Calculated properties

Task: estimate the r2SCAN+rVV10 result for Cr-substituted polar orthorhombic ZrO₂ with Cr on 12.5% of cation sites and 3.12% of the O sites vacant to compensate it (stress-free cell, one SQS of composition Zr₂₈Cr₄O₆₂, uniform +P to -P reversal, polar ↔ spacer layers).
Answer: mean distance moved by the anions relative to the cations 0.471 Å and average effective charge carried by an anion during switching -1.95 e

Q: What does r2SCAN+rVV10 give for Al-substituted polar orthorhombic Hf₀.₅Zr₀.₅O₂ with Al on 6.25% of cation sites and 1.56% of the O sites vacant to compensate it ((111)-oriented film at -2% epitaxial strain, biaxial, one Hf₁₅Zr₁₅Al₂O₆₃ special quasirandom structure, uniform switching through the Pbcm phase, oxygen ions passing through the cation planes) (remark: the polar phase is strongly distorted)?
A: The mean distance moved by the anions relative to the cations is 0.810 Å and the average effective charge carried by an anion during switching is -2.01 e.

Task: estimate the r2SCAN+rVV10 result for the polar o-phase of ZrO₂ (Pca2₁) ((001) film, +1% biaxial strain, homogeneous switching with exchange of the polar and spacer layers).
Answer: mean distance moved by the anions relative to the cations 0.555 Å and average effective charge carried by an anion during switching -1.93 e

Task: estimate the r2SCAN+rVV10 result for polar orthorhombic (Pca21) Hf0.5Zr0.5O2 with Sn on 6.25% of the cation sites (stress-free, one quasi-random Hf15Zr15Sn2O64 cell, uniform polarization reversal with the polar and spacer layers swapping roles).
Answer: mean distance moved by the anions relative to the cations 0.559 Å and average effective charge carried by an anion during switching -1.95 e

Task: estimate the r2SCAN+rVV10 result for Y-substituted polar orthorhombic Hf₀.₅Zr₀.₅O₂ with Y on 6.25% of cation sites and 1.56% of the O sites vacant to compensate it ((001) film with ε_xx = ε_yy = -2% in the film plane, one Hf₁₅Zr₁₅Y₂O₆₃ SQS supercell, all polar units switched together via the tetragonal phase).
Answer: mean distance moved by the anions relative to the cations 0.555 Å and average effective charge carried by an anion during switching -2.03 e

Task: estimate the r2SCAN+rVV10 result for Ca-substituted polar orthorhombic HfO₂ with Ca on 3.12% of cation sites and 1.56% of the O sites vacant to compensate it ((001) film with ε_xx = ε_yy = -2% in the film plane, one Hf₃₁CaO₆₃ SQS supercell, all polar units switched together via the tetragonal phase).
Answer: mean distance moved by the anions relative to the cations 0.560 Å and average effective charge carried by an anion during switching -2.02 e

Q: What does r2SCAN+rVV10 give for polar orthorhombic (Pca21) Hf0.5Zr0.5O2 with V on 12.5% of the cation sites and compensating vacancies on 3.12% of the cation sites (stress-free, one quasi-random Zr14Hf13V4O64 cell, uniform polarization reversal with the polar and spacer layers swapping roles)?
A: The mean distance moved by the anions relative to the cations is 0.443 Å and the average effective charge carried by an anion during switching is -1.94 e.

Task: estimate the r2SCAN+rVV10 result for Sc,Ta-codoped polar orthorhombic HfO₂ (Pca2₁) with 12.5% Sc and 12.5% Ta on the cation sites (cell relaxed to zero stress, single Hf₂₄Sc₄Ta₄O₆₄ SQS, all units switched together via the tetragonal structure) (remark: the tetragonal structure is distorted).
Answer: mean distance moved by the anions relative to the cations 0.571 Å and average effective charge carried by an anion during switching -1.96 e